According to HSE06 on r²SCAN geometries, an O atom (neighbours Ga at 1.77 Å (which has 4 O), Ga at 1.79 Å (4 O); 2.89 Å from the defect) at an O vacancy holding one H (charge -1; as H on metal; the missing O was bonded to 2 In and 2 Ga; nearest metals Ga at 1.8 Å, Ga at 2.3 Å, In at 2.5 Å, Zn at 3.4 Å and In at 3.5 Å) in amorphous phase of InGaZnO4 (270 K/ps quench) (remark: such values missed their lab check; a learned potential made the glass; the structure isn't a minimum in HSE06; it may ionize in a larger cell; metals trap two of the electrons, and in HSE06 such forms are almost never as stable as charge +1; includes a lasting rearrangement of the glass) has a quadrupole coupling C_Q of ¹⁷O of -6.15 MHz and a field-gradient asymmetry η of 0.33.
According to r²SCAN on r²SCAN+rVV10 geometries, a C atom (in C4H11OSi; bonded to 3 H and Si; one of 2 alike) of the adsorbed product of the step O-H* + SiMe3(OEt) → O-SiMe2(OEt)* + CH4 on α-cristobalite SiO2(101) with 4.9 Q³ silanols/nm² (adsorption density 0.61 nm⁻²) (remark: the product may have lower forms) has a Bader charge of C (ground state) of -0.81 e, a Bader charge of C (with the core hole, counting its charge) of -1.42 e, an adsorbate's gain of Bader electrons with the core hole (which overstates the charge transfer) of 0.07 and a range of the initial-state C 1s shifts over the like atoms (highest less lowest) of 0.22 eV.
According to RPBE//rev-vdW-DF2, atomic phosphorus overlayer on the ruthenium (0001) surface (slab cell with a surface area of 1.02 nm²) has a mean formation energy per adsorbate (1.0 per nm², against PH3(g) and H2(g)) of -1.78 eV, a mean formation energy per adsorbate (3.9 per nm², against PH3(g) and H2(g)) of -1.70 eV, a mean formation energy per adsorbate (5.9 per nm², against PH3(g) and H2(g)) of -1.55 eV, a mean formation energy per adsorbate (7.9 per nm², against PH3(g) and H2(g)) of -1.50 eV, a mean formation energy per adsorbate (9.8 per nm², against PH3(g) and H2(g)) of -1.36 eV and a mean formation energy per adsorbate (11.8 per nm², against PH3(g) and H2(g)) of -1.19 eV.
According to HISS, N on O's site in monoclinic HfO2 [P21/c] (on the O site with 3 Hf neighbours at a mean 2.08 Å, net spin 1 μB at charge 0 and 0 μB at charge -1, in a metastable form at charge -1) (remark: one charge is never the lowest (negative U); such values missed their lab check) has a relaxation energy (charge 0, from the geometry of charge -1) of 1.28 eV, a Huang Rhys factor (charge 0, from the geometry of charge -1) of 36, an effective phonon energy (charge 0, along the 0/-1 configuration coordinate) of 31 meV, a relaxation energy (charge -1, from the geometry of charge 0) of 1.27 eV, a Huang Rhys factor (charge -1, from the geometry of charge 0) of 34 and an effective phonon energy (charge -1, along the 0/-1 configuration coordinate) of 32 meV.